First-principles data

wurtzite-type AlN with boron on 8.33% of the cation sites, filling adjoining basal planes sequentially, σ = 0, Al$_{44}$B$_{4}$N$_{48}$ cell, uniform +P → layered hexagonal → −P switching | LDA (remark: not checked against measurements) | ΔE$_{sw}$ (switching barrier): 256.8 meV per formula unit | end-point energy difference of the switching path (final minus initial) at fixed dopant arrangement: -0.1 meV per formula unit
Sc-substituted wurtzite GaN (25% of all cation sites) with substitution limited to every second c-plane cation layer, mechanically free, Ga$_{36}$Sc$_{12}$N$_{48}$ cell, lowest of the unconstrained pathways found for reversing the polarization of 48 formula units | LDA (remark: not checked against measurements) | ΔE$_{sw}$ (switching barrier): 93.2 meV per formula unit
La,Nb-codoped polar orthorhombic ZrO$_{2}$ (Pca2₁) with 6.25% La and 6.25% Nb on the cation sites, zero external stress, single Zr$_{28}$La$_{2}$Nb$_{2}$O$_{64}$ SQS cell, lowest-lying free (unconstrained) switching path found, 32-f.u. cell | LDA (remark: not checked against measurements; its saddle is one of uniform reversal) | ΔE$_{sw}$ (switching barrier): 17.6 meV per formula unit
Hf$_{0.5}$Zr$_{0.5}$O$_{2}$ (polar orthorhombic Pca2₁) doped with Y on 6.25% of the cation sublattice and charge-balanced by vacancies on 1.56% of O sites, biaxially strained (+2%) (111) film, single Hf$_{15}$Zr$_{15}$Y$_{2}$O$_{63}$ SQS, coherent polarization reversal by exchange of the polar and nonpolar spacer layers | r2SCAN+rVV10 (remark: not checked against measurements) | ΔE$_{sw}$ (switching barrier): 28.5 meV per formula unit | end-point energy difference of the switching path (final minus initial) at fixed dopant arrangement: 9.5 meV per formula unit | half the switched polarization along c: 42.7 μC cm⁻² | out-of-plane spontaneous polarization: 24.2 μC cm⁻²
polar orthorhombic (Pca21) Hf0.5Zr0.5O2 with Sn on 18.8% of the cation sites, stress-free, one quasi-random Hf13Zr13Sn6O64 cell, uniform polarization reversal with oxygen crossing the cation planes, through Pbcm | r2SCAN+rVV10 (remark: not checked against measurements) | ΔE$_{sw}$ (switching barrier): 147.5 meV per formula unit | end-point energy difference of the switching path (final minus initial) at fixed dopant arrangement: 2.0 meV per formula unit | half the switched polarization along c: 74.1 μC cm⁻²
Er-doped wurtzite AlN with Er on 50% of cation sites, zero external stress, single Al$_{24}$Er$_{24}$N$_{48}$ SQS cell, lowest-lying free (unconstrained) switching path found, 48-f.u. cell | LDA (remark: not checked against measurements) | ΔE$_{sw}$ (switching barrier): 40.0 meV per formula unit
Sc,Ta-codoped polar orthorhombic Hf$_{0.5}$Zr$_{0.5}$O$_{2}$ (Pca2₁) with 12.5% Sc and 12.5% Ta on the cation sites, stress-free, single Hf$_{12}$Zr$_{12}$Sc$_{4}$Ta$_{4}$O$_{64}$ special quasirandom structure, collective polarization reversal through the nonpolar tetragonal intermediate | GGA-PBEsol (remark: not checked against measurements) | ΔE$_{sw}$ (switching barrier): 67.3 meV per formula unit | end-point energy difference of the switching path (final minus initial) at fixed dopant arrangement: -1.0 meV per formula unit | half the switched polarization along c: 55.0 μC cm⁻²
Ga-doped wurtzite Al$_{0.75}$Sc$_{0.25}$N with Ga on 8.33% of cation sites, fully relaxed, one Al$_{32}$Sc$_{12}$Ga$_{4}$N$_{48}$ SQS, uniform switching through the layered hexagonal (P6_3/mmc) structure | HSE06 on r2SCAN+rVV10 geometries (remark: not checked against measurements) | ΔE$_{sw}$ (switching barrier): 138.5 meV per formula unit
ZrO$_{2}$ (polar orthorhombic Pca2₁) doped with Sc on 6.25% of the cation sublattice and charge-balanced by vacancies on 1.56% of O sites, (001) thin film, +1% epitaxial strain, one Zr$_{30}$Sc$_{2}$O$_{63}$ SQS supercell, lowest unconstrained path found for ferroelectric switching of 32 f.u. | r²SCAN (remark: not checked against measurements; the path passes a structure below both polar states) | ΔE$_{sw}$ (switching barrier): 20.0 meV per formula unit
La-doped wurtzite Al$_{0.75}$Sc$_{0.25}$N with La on 16.7% of cation sites, (0001) thin film, +2% epitaxial strain, one Al$_{28}$Sc$_{12}$La$_{8}$N$_{48}$ SQS supercell, lowest unconstrained path found for ferroelectric switching of 48 f.u. | r2SCAN+rVV10 (remark: not checked against measurements) | ΔE$_{sw}$ (switching barrier): 20.8 meV per formula unit
polar orthorhombic (Pca21) HfO2 with In on 6.25% of the cation sites and Nb on 6.25% of the cation sites, stress-free, one quasi-random Hf28In2Nb2O64 cell, uniform polarization reversal with the polar and spacer layers swapping roles | r²SCAN (remark: not checked against measurements) | ΔE$_{sw}$ (switching barrier): 51.9 meV per formula unit | end-point energy difference of the switching path (final minus initial) at fixed dopant arrangement: 1.3 meV per formula unit | half the switched polarization along c: 51.9 μC cm⁻²
Y,Ta-codoped polar orthorhombic Hf$_{0.5}$Zr$_{0.5}$O$_{2}$ (Pca2₁) with 6.25% Y and 6.25% Ta on the cation sites, zero external stress, single Hf$_{14}$Zr$_{14}$Y$_{2}$Ta$_{2}$O$_{64}$ SQS cell, lowest-lying free (unconstrained) switching path found, 32-f.u. cell | r²SCAN (remark: not checked against measurements) | ΔE$_{sw}$ (switching barrier): 45.6 meV per formula unit
wurtzite AlN with Gd on 33.3% of the cation sites, (0001) film at +3% biaxial strain, one quasi-random Al32Gd16N48 cell, uniform polarization reversal through the layered hexagonal structure | GGA-PBEsol (remark: not checked against measurements) | ΔE$_{sw}$ (switching barrier): 201.2 meV per formula unit | end-point energy difference of the switching path (final minus initial) at fixed dopant arrangement: 1.3 meV per formula unit
polar orthorhombic (Pca21) ZrO2 with Mg on 3.12% of the cation sites and compensating vacancies on 1.56% of the O sites, (001) film at -1% biaxial strain, one quasi-random Zr31MgO63 cell, uniform polarization reversal with the polar and spacer layers swapping roles | r²SCAN (remark: not checked against measurements) | ΔE$_{sw}$ (switching barrier): 42.7 meV per formula unit | end-point energy difference of the switching path (final minus initial) at fixed dopant arrangement: 21.6 meV per formula unit | half the switched polarization along c: 51.1 μC cm⁻²
Sc-doped wurtzite GaN with Sc on 33.3% of cation sites, (0001) thin film, +1% epitaxial strain, one Ga$_{32}$Sc$_{16}$N$_{48}$ SQS supercell, lowest unconstrained path found for ferroelectric switching of 48 f.u. | GGA-PBEsol (remark: not checked against measurements) | ΔE$_{sw}$ (switching barrier): 74.2 meV per formula unit
zinc- and titanium-codoped wurtzite AlN, with 16.7% and 16.7% of cation sites occupied, respectively, fully relaxed, one Al$_{32}$Zn$_{8}$Ti$_{8}$N$_{48}$ SQS, uniform switching through the layered hexagonal (P6_3/mmc) structure | HSE06 on r2SCAN+rVV10 geometries (remark: not checked against measurements) | ΔE$_{sw}$ (switching barrier): 155.8 meV per formula unit
Ce-doped polar orthorhombic Hf$_{0.5}$Zr$_{0.5}$O$_{2}$ (Pca2₁) with Ce on 6.25% of cation sites, (111) film with ε$_{xx}$ = ε$_{yy}$ = 0% in the film plane, one Hf$_{15}$Zr$_{15}$Ce$_{2}$O$_{64}$ SQS supercell, all polar units switched together via the tetragonal phase | r2SCAN+rVV10 (remark: not checked against measurements) | ΔE$_{sw}$ (switching barrier): 52.1 meV per formula unit | end-point energy difference of the switching path (final minus initial) at fixed dopant arrangement: 3.0 meV per formula unit | half the switched polarization along c: 51.5 μC cm⁻² | out-of-plane spontaneous polarization: 30.0 μC cm⁻²
Al-doped wurtzite Ga$_{0.75}$Sc$_{0.25}$N with Al on 16.7% of cation sites, zero external stress, single Ga$_{28}$Sc$_{12}$Al$_{8}$N$_{48}$ SQS cell, lowest-lying free (unconstrained) switching path found, 48-f.u. cell | GGA-PBEsol (remark: not checked against measurements) | ΔE$_{sw}$ (switching barrier): 83.8 meV per formula unit
wurtzite Zn0.67Mg0.33O with uncompensated vacancies on 6.25% of the O sites, stress-free, one quasi-random Zn32Mg16O45 cell, uniform polarization reversal through the layered hexagonal structure | GGA-PBEsol (remark: not checked against measurements) | ΔE$_{sw}$ (switching barrier): 68.9 meV per formula unit | end-point energy difference of the switching path (final minus initial) at fixed dopant arrangement: 0.3 meV per formula unit | half the switched polarization along c: 83.7 μC cm⁻²
polar orthorhombic (Pca21) HfO2 with uncompensated vacancies on 4.69% of the O sites, stress-free, Hf32O61 cell, uniform polarization reversal with oxygen crossing the cation planes, through Pbcm | LDA (remark: not checked against measurements) | ΔE$_{sw}$ (switching barrier): 118.1 meV per formula unit | end-point energy difference of the switching path (final minus initial) at fixed dopant arrangement: 0.2 meV per formula unit | half the switched polarization along c: 65.1 μC cm⁻²
Y–Gd co-doped polar o-phase HfO$_{2}$ (Pca2_1) with Y on 3.12% and Gd on 3.12% of cation sites, compensated by vacancies on 1.56% of O sites, zero external stress, single Hf$_{30}$YGdO$_{63}$ SQS cell, lowest-lying free (unconstrained) switching path found, 32-f.u. cell | r2SCAN+rVV10 (remark: not checked against measurements) | ΔE$_{sw}$ (switching barrier): 51.2 meV per formula unit
polar Pca2₁ Hf$_{0.5}$Zr$_{0.5}$O$_{2}$ with cation-site Ta and anion-site N fractions of 3.12% and 1.56% respectively, cell relaxed to zero stress, single Zr$_{16}$Hf$_{15}$TaO$_{63}$N SQS, all units switched together through Pbcm, oxygen penetrating the cation planes | r2SCAN+rVV10 (remark: not checked against measurements) | ΔE$_{sw}$ (switching barrier): 146.1 meV per formula unit | end-point energy difference of the switching path (final minus initial) at fixed dopant arrangement: 4.3 meV per formula unit | half the switched polarization along c: 67.2 μC cm⁻²
Pca2₁ Hf$_{0.5}$Zr$_{0.5}$O$_{2}$, uniform cation-plane-crossing switching path through Pbcm (oxygen crosses), (001) film, ε$_{biax}$ = -3%, one quasirandom Hf$_{16}$Zr$_{16}$O$_{64}$ cell | r2SCAN+rVV10 (remark: not checked against measurements) | ΔE$_{sw}$ (switching barrier): 109.3 meV per formula unit | half the switched polarization along c: 64.8 μC cm⁻²
calcium- and hafnium-codoped wurtzite Al$_{0.67}$Sc$_{0.33}$N, with 2.08% and 2.08% of cation sites occupied, respectively, fully relaxed, one Al$_{30}$Sc$_{16}$HfCaN$_{48}$ SQS, uniform switching through the layered hexagonal (P6_3/mmc) structure | LDA (remark: not checked against measurements) | ΔE$_{sw}$ (switching barrier): 42.4 meV per formula unit | end-point energy difference of the switching path (final minus initial) at fixed dopant arrangement: 7.6 meV per formula unit | half the switched polarization along c: 104.0 μC cm⁻²
wurtzite GaN with Er on 50% of the cation sites, stress-free, one quasi-random Ga24Er24N48 cell, uniform polarization reversal through the layered hexagonal structure | GGA-PBEsol (remark: not checked against measurements) | ΔE$_{sw}$ (switching barrier): 124.8 meV per formula unit | end-point energy difference of the switching path (final minus initial) at fixed dopant arrangement: 5.4 meV per formula unit | half the switched polarization along c: 90.2 μC cm⁻²
wurtzite GaN with B on 2.08% of the cation sites, stress-free, one quasi-random Ga47BN48 cell, lowest unconstrained path found for polarization reversal in 48 formula units | r²SCAN (remark: not checked against measurements) | ΔE$_{sw}$ (switching barrier): 113.8 meV per formula unit
wurtzite Al0.67Sc0.33N with In on 16.7% of the cation sites, stress-free, one quasi-random Al24Sc16In8N48 cell, uniform polarization reversal through the layered hexagonal structure | GGA-PBEsol (remark: not checked against measurements) | ΔE$_{sw}$ (switching barrier): 95.5 meV per formula unit | end-point energy difference of the switching path (final minus initial) at fixed dopant arrangement: 2.4 meV per formula unit | half the switched polarization along c: 108.8 μC cm⁻²
ZrO$_{2}$ (polar orthorhombic Pca2₁) doped with Co on 6.25% of the cation sublattice and charge-balanced by vacancies on 3.12% of O sites, cell relaxed to zero stress, single Zr$_{30}$Co$_{2}$O$_{62}$ SQS, all units switched together through Pbcm, oxygen penetrating the cation planes | r²SCAN (remark: not checked against measurements) | ΔE$_{sw}$ (switching barrier): 128.0 meV per formula unit | end-point energy difference of the switching path (final minus initial) at fixed dopant arrangement: 0.1 meV per formula unit | half the switched polarization along c: 66.2 μC cm⁻²
polar orthorhombic (Pca21) Hf0.25Zr0.75O2 with uncompensated vacancies on 3.12% of the O sites, stress-free, one quasi-random Zr24Hf8O62 cell, lowest unconstrained path found for polarization reversal in 32 formula units | HSE06 on r2SCAN+rVV10 geometries (remark: not checked against measurements; its saddle is one of uniform reversal; a path that begins at a vacancy wasn't tried) | ΔE$_{sw}$ (switching barrier): 48.4 meV per formula unit
zinc- and hafnium-codoped wurtzite GaN, with 8.33% and 8.33% of cation sites occupied, respectively, zero external stress, single Ga$_{40}$Zn$_{4}$Hf$_{4}$N$_{48}$ SQS cell, lowest-lying free (unconstrained) switching path found, 48-f.u. cell | LDA (remark: not checked against measurements) | ΔE$_{sw}$ (switching barrier): 102.7 meV per formula unit
HfO$_{2}$ (polar orthorhombic Pca2₁) doped with Mn on 9.38% of the cation sublattice and charge-balanced by vacancies on 4.69% of O sites, stress-free cell, one SQS of composition Hf$_{29}$Mn$_{3}$O$_{61}$, uniform +P to -P reversal, polar ↔ spacer layers | GGA-PBEsol (remark: not checked against measurements; the polar phase is strongly distorted) | ΔE$_{sw}$ (switching barrier): 53.5 meV per formula unit | end-point energy difference of the switching path (final minus initial) at fixed dopant arrangement: 49.8 meV per formula unit | half the switched polarization along c: 38.8 μC cm⁻²
Dy-doped wurtzite GaN with Dy on 25% of cation sites, zero external stress, single Ga$_{36}$Dy$_{12}$N$_{48}$ SQS cell, lowest-lying free (unconstrained) switching path found, 48-f.u. cell | r2SCAN+rVV10 (remark: not checked against measurements) | ΔE$_{sw}$ (switching barrier): 92.3 meV per formula unit